When CH3 on the dmpd-covered Ru(10-15) surface (1.2 dmpd nm⁻²) (1.69 nm² cell, dmpd: 2,4-dimethylpentadienyl) is calculated with r²SCAN+rVV10//rev-vdW-DF2 (remark: the same calculation in rev-vdW-DF2 missed its lab check on clean surfaces), the adsorption energy E_ads (negative = bound) is -2.39 eV. When vacancy-mediated migration of palladium in IrO2 [P4_2/mnm, tetragonal] (substitutional on the Ir site, paired with V_Ir) is calculated with r²SCAN (remark: this method missed its lab check; a structure wasn't relaxed in its final electronic state), the activation energy for diffusion with a frozen-in vacancy concentration is 4.50 eV. We ran ωB97M-V/C-PCM//B3LYP-D4 on the hydrolytic cleavage of the Si-O bond in aqueous Si(CH3)(OH)2-OH (a cluster representing a low-k OSG dielectric) (microsolvated by 3 additional waters, in pure water, associative channel) (remark: this method missed its lab check) and found that its G(reactant complex) − G(separated reactants) at 25 °C is 11.0 kJ/mol, its ΔG(INT) vs. separated reactants (adduct, 25 °C) is 120.3 kJ/mol and its G_rel of the product complex (25 °C, reference: infinitely separated reactants) is 10.8 kJ/mol. When the aqueous cleavage of the W-N bond of WO2(OH)-NHWO2OH (a cluster model of the oxidised surface of a nitride of W) by OH⁻ (3 further explicit waters, etchant at 1 mol/L, hydrolysis) is calculated with PBE0-D3(BJ)/SMD//B3LYP-D4 (remark: this method missed its lab check; the metal has fewer neighbors than in many solids, so may react far more easily than its film; the metal may hold too few waters; ωB97M-V's barriers on metals are below measured ones; forms with a further bridge, which can be much lower, were left out), the ΔG‡(25 °C, largest rise from reactants or any earlier minimum) is 8.3 kJ/mol and the log10(k_Eyring/s⁻¹) per bond at 25 °C with 1 mol/L etchant is 11.3. When GaSe, 4 layers, AbbA CaaC BccB CbbC stacking order (sites labeled bottom to top, uppercase for anions and lowercase for cations) is calculated with r²SCAN+rVV10, the interlayer spacing between layers 1 and 2 from the bottom (nearest atomic planes) is 3.303 angstrom, the interlayer spacing between layers 2 and 3 from the bottom (nearest atomic planes) is 3.299 angstrom and the interlayer spacing between layers 3 and 4 from the bottom (nearest atomic planes) is 3.331 angstrom. We ran r²SCAN+rVV10 on the etch step (*Si)(*SiH)2Si(OCH3) + HF(g) → (*Si)(*SiH)SiF(OCH3) + *SiH2 (HF breaking the Si-Si chain bond) on Si(110), with one H on each top Si atom (1.25 nm² cell) and found that its Si-F distance at the transition state (a bond that the reaction forms) is 1.99 Å, its Si-H distance at the transition state (a bond that the reaction forms) is 1.71 Å, its fluorine–hydrogen separation in the transition state for the bond that breaks is 1.28 angstrom, its scissile Si–Si bond length in the transition-state geometry is 2.68 angstrom and its lower bound on the magnitude of the TS imaginary frequency is 888 cm⁻¹. We ran RPBE//r²SCAN+rVV10 on the reaction Co(OCH3)* + Cl* + CH3OH(g) → Co(OCH3)2* + HCl(g) at the added Co atom (originally bonded to 4 Cl) on CoCl2(10-14) with one added CoCl2 unit (1.49 nm² cell) (remark: not checked against measurements; its electronic state is in doubt) and found that its ΔE_uptake of the ligand is 0.54 eV. We ran PBEsol with spin–orbit coupling + Landauer transport on asymmetric coincidence boundary in fcc Ir (Σ27, 35.4°, (1 -4 1)∥(-11 -4 5)) with an O interstitial (MLFF-screened site, rank 40 out of 123 counting from the most stable, areal solute concentration 1.06 atoms/nm²) (remark: the same calculation in r2SCAN missed its lab check on pure metals' clean boundaries; the solute changed the boundary's structure) and found that its solute contribution to the specific grain boundary resistance is 0.029 fΩ m², its area-normalized resistance is 0.677 fΩ m², its R̄ (incident from (1 -4 1) grain) is 56.8 %, its R̄ (incident from (-11 -4 5) grain) is 56.5 % and its conductance per area from the Landauer formula is 0.8368 ×10¹⁵ S/m². We ran r²SCAN with HSE06 band edges on iridium incorporated on the tin sublattice (Ir_Sn) in ordered inverse spinel Zn2SnO4 [P4_122, tetragonal] (remark: such peaks were too low in GaN) and found that its luminescence peak if a centre of charge 0 captures a hole radiatively is 1.11 eV. When the silver-sodium pair (Ag_Zn–Na_Zn) in ZnO (charge -1, spin 1/2, about Cs symmetry, nucleus: Zn with 4 O at 1.92 to 1.98 Å, 3.11 Å from the atom with the most spin, mean of 2 alike) is calculated with HSE (remark: sensitive to the k-mesh; the isotropic part lacks core polarization), the isotropic part of the zinc-67 hyperfine coupling is -2.34 MHz and the b(⁶⁷Zn) (hyperfine convention A∥ = a + 2b) is -0.45 MHz. When a Si dangling bond (backed by three Si, a centre of the Pb family) with added CH3 near the interface of interface model 3 of SiO2 on Si(001) (0.9 Å on the silicon side of interface no. 1) is calculated with HISS (remark: one site in one model; the site was built around H, so may be tight; a lower structure may be missing; its depth differs with its charge; not checked against measurements), the passivation reaction energy (negative if exothermic) exchanging atoms with graphite and H2 molecules (Fermi level at mid-gap of Si) is -1.99 eV and the passivation energy with CH4, releasing 1/2 H2 (negative if exothermic, Fermi level at Si midgap) is -0.53 eV. When the product-complex minimum on the gas-phase potential energy surface for the protolysis AlCl3 + HBr → AlBrCl2 + HCl (spin singlet) is calculated with r²SCAN-D4//ωB97X-D3(BJ) (remark: not checked against measurements), the ΔH(298 K) relative to separated reactants is -32.9 kJ/mol.